DFT results

## C₉H₉Cl₂NO (space group P1̄)
r2SCAN+rVV10 results
m*_DOS (electrons): 3.6 mₑ
effective conduction band density of states (300 K): 1.7e+20 cm⁻³
CB1–CB2 separation: 0.15 eV
hole effective mass mp*: 8.8 mₑ
hole DOS effective mass: 8.9 mₑ
effective density of states for holes at T = 300 K: 6.6e+20 cm⁻³

## olivine iron silicon sulfide
r²SCAN results
m*_DOS (electrons): 2.2 mₑ
effective conduction band density of states (300 K): 8.4e+19 cm⁻³
energy distance to the next-lowest conduction band with the same spin orientation: 0.22 eV
hole effective mass mp*: 7.8 mₑ
hole DOS effective mass: 7.8 mₑ
effective density of states for holes at T = 300 K: 5.4e+20 cm⁻³

## BaMg₂Sb₂ (space group I4/mmm)
r2SCAN+rVV10 results
m*_DOS (electrons): 0.60 mₑ
effective conduction band density of states (300 K): 1.2e+19 cm⁻³
CB1–CB2 separation: 0.05 eV
hole effective mass mp*: 0.46 mₑ
hole DOS effective mass: 1.8 mₑ
effective density of states for holes at T = 300 K: 6.1e+19 cm⁻³

## TlCuThTe3 (space group Cmcm)
r2SCAN+rVV10 results
m*_DOS (electrons): 1.6 mₑ
effective conduction band density of states (300 K): 4.9e+19 cm⁻³
CB1–CB2 separation: 0.00 eV
hole effective mass mp*: 0.90 mₑ
hole DOS effective mass: 2.8 mₑ
effective density of states for holes at T = 300 K: 1.2e+20 cm⁻³

## CeIn₂WO₈ (space group Cmmm)
r²SCAN results
m*_DOS (electrons): 37 mₑ
effective conduction band density of states (300 K): 5.7e+21 cm⁻³
CB1–CB2 separation: 0.01 eV
hole effective mass mp*: 1.1 mₑ
hole DOS effective mass: 3.8 mₑ
effective density of states for holes at T = 300 K: 1.9e+20 cm⁻³

## LaIrH₆ (space group R3̄m)
r²SCAN results
m*_DOS (electrons): 3.4 mₑ
effective conduction band density of states (300 K): 1.6e+20 cm⁻³
CB1–CB2 separation: 0.00 eV
hole effective mass mp*: 7.8 mₑ
hole DOS effective mass: 22 mₑ
effective density of states for holes at T = 300 K: 2.6e+21 cm⁻³

## K₃AmSb₂O₆ (space group P3̄m1)
r²SCAN results
m*_DOS (electrons): 1.8 mₑ
effective conduction band density of states (300 K): 5.9e+19 cm⁻³
energy distance to the next-lowest conduction band with the same spin orientation: 1.11 eV
ΔE from CBM to opposite-spin CBM: 1.00 eV
hole effective mass mp*: 8.0 mₑ
hole DOS effective mass: 8.6 mₑ

## BaWN₃ (space group C2)
r²SCAN results
m*_DOS (electrons): 1.3 mₑ
effective conduction band density of states (300 K): 3.9e+19 cm⁻³
CB1–CB2 separation: 0.77 eV
hole effective mass mp*: 1.4 mₑ
hole DOS effective mass: 2.0 mₑ
effective density of states for holes at T = 300 K: 7.1e+19 cm⁻³

## Na₃Sc₃VO₈ (space group R3̄m)
r2SCAN+U results
m*_DOS (electrons): 7.3 mₑ
effective conduction band density of states (300 K): 5e+20 cm⁻³
energy distance to the next-lowest conduction band with the same spin orientation: 0.00 eV
ΔE from CBM to opposite-spin CBM: 0.64 eV
hole effective mass mp*: 14 mₑ
hole DOS effective mass: 15 mₑ

## Li₂YCl₅ (space group Cmcm)
r2SCAN+rVV10 results
m*_DOS (electrons): 4.5 mₑ
effective conduction band density of states (300 K): 2.4e+20 cm⁻³
CB1–CB2 separation: 0.00 eV
hole effective mass mp*: 1.7 mₑ
hole DOS effective mass: 2.4 mₑ
effective density of states for holes at T = 300 K: 9.6e+19 cm⁻³

## YUF₆ (space group Fm3̄m)
r2SCAN+U results
m*_DOS (electrons): 0.41 mₑ
effective conduction band density of states (300 K): 6.5e+18 cm⁻³
energy distance to the next-lowest conduction band with the same spin orientation: 1.24 eV
ΔE from CBM to opposite-spin CBM: 0.12 eV
hole DOS effective mass: 46 mₑ
effective density of states for holes at T = 300 K: 7.8e+21 cm⁻³

## K₂NaOI (space group P4/mmm)
r2SCAN+rVV10 results
m*_DOS (electrons): 0.37 mₑ
effective conduction band density of states (300 K): 5.6e+18 cm⁻³
CB1–CB2 separation: 1.43 eV
hole effective mass mp*: 2.4 mₑ
hole DOS effective mass: 7.7 mₑ
effective density of states for holes at T = 300 K: 5.4e+20 cm⁻³

## BaScS₂F (space group P4/mmm)
r²SCAN results
m*_DOS (electrons): 0.62 mₑ
effective conduction band density of states (300 K): 1.2e+19 cm⁻³
CB1–CB2 separation: 0.68 eV
hole effective mass mp*: 0.60 mₑ
hole DOS effective mass: 0.75 mₑ
effective density of states for holes at T = 300 K: 1.6e+19 cm⁻³

## Tl₂SnIBrCl₂ (space group I4mm)
r2SCAN+rVV10 results
m*_DOS (electrons): 2.3 mₑ
effective conduction band density of states (300 K): 8.5e+19 cm⁻³
CB1–CB2 separation: 0.00 eV
hole effective mass mp*: 0.20 mₑ
hole DOS effective mass: 0.53 mₑ
effective density of states for holes at T = 300 K: 9.6e+18 cm⁻³

## C₈H₆N₄O₈ (space group P2₁/c)
r2SCAN+rVV10 results
m*_DOS (electrons): 16 mₑ
effective conduction band density of states (300 K): 1.7e+21 cm⁻³
CB1–CB2 separation: 0.00 eV
hole effective mass mp*: 8.2 mₑ
hole DOS effective mass: 11 mₑ
effective density of states for holes at T = 300 K: 9.5e+20 cm⁻³

## Ba2OClF (space group P3m1)
r2SCAN+rVV10 results
m*_DOS (electrons): 0.45 mₑ
effective conduction band density of states (300 K): 7.7e+18 cm⁻³
CB1–CB2 separation: 0.95 eV
hole effective mass mp*: 6.9 mₑ
hole DOS effective mass: 12 mₑ
effective density of states for holes at T = 300 K: 1.1e+21 cm⁻³

## Pr₃Au₃Sb₄ (space group I4̄3d)
r2SCAN+rVV10 results
m*_DOS (electrons): 0.43 mₑ
effective conduction band density of states (300 K): 7.2e+18 cm⁻³
CB1–CB2 separation: 0.00 eV
hole effective mass mp*: 1.3 mₑ
hole DOS effective mass: 6.1 mₑ
effective density of states for holes at T = 300 K: 3.7e+20 cm⁻³

## Rb₄Dy₃ScSe₈ (space group R3̄m)
r2SCAN+rVV10 results
m*_DOS (electrons): 0.89 mₑ
effective conduction band density of states (300 K): 2.1e+19 cm⁻³
CB1–CB2 separation: 0.03 eV
hole effective mass mp*: 0.67 mₑ
hole DOS effective mass: 1.4 mₑ
effective density of states for holes at T = 300 K: 4.1e+19 cm⁻³

## LiAg2CuCl4 (space group Pmn21)
r²SCAN results
m*_DOS (electrons): 0.38 mₑ
effective conduction band density of states (300 K): 5.9e+18 cm⁻³
CB1–CB2 separation: 1.96 eV
hole effective mass mp*: 9.6 mₑ
hole DOS effective mass: 8.9 mₑ
effective density of states for holes at T = 300 K: 6.6e+20 cm⁻³

## Ca₂AcCuS₄ (space group Cmcm)
r²SCAN results
m*_DOS (electrons): 0.53 mₑ
effective conduction band density of states (300 K): 9.6e+18 cm⁻³
CB1–CB2 separation: 0.30 eV
hole effective mass mp*: 1.3 mₑ
hole DOS effective mass: 1.8 mₑ
effective density of states for holes at T = 300 K: 6.2e+19 cm⁻³

## RbCeCl₅ (space group C2/c)
r2SCAN+rVV10 results
m*_DOS (electrons): 48 mₑ
effective conduction band density of states (300 K): 8.3e+21 cm⁻³
CB1–CB2 separation: 0.00 eV
hole effective mass mp*: 7.9 mₑ
hole DOS effective mass: 12 mₑ
effective density of states for holes at T = 300 K: 1e+21 cm⁻³

## K₂FeGeO₄ (space group I4̄)
r2SCAN+U results
m*_DOS (electrons): 0.44 mₑ
effective conduction band density of states (300 K): 7.3e+18 cm⁻³
energy distance to the next-lowest conduction band with the same spin orientation: 0.91 eV
hole DOS effective mass: 36 mₑ
effective density of states for holes at T = 300 K: 5.4e+21 cm⁻³
ΔE to next VB (same spin): 0.00 eV

## C₁₄H₂₀N₂O (space group P1̄)
r2SCAN+rVV10 results
m*_DOS (electrons): 4.3 mₑ
effective conduction band density of states (300 K): 2.2e+20 cm⁻³
CB1–CB2 separation: 0.01 eV
hole effective mass mp*: 11 mₑ
hole DOS effective mass: 7.3 mₑ
effective density of states for holes at T = 300 K: 5e+20 cm⁻³

## cubic perovskite thallium manganese fluoride
r2SCAN+U results
m*_DOS (electrons): 1.1 mₑ
effective conduction band density of states (300 K): 3e+19 cm⁻³
energy distance to the next-lowest conduction band with the same spin orientation: 1.16 eV
hole effective mass mp*: 12 mₑ
hole DOS effective mass: 37 mₑ
effective density of states for holes at T = 300 K: 5.5e+21 cm⁻³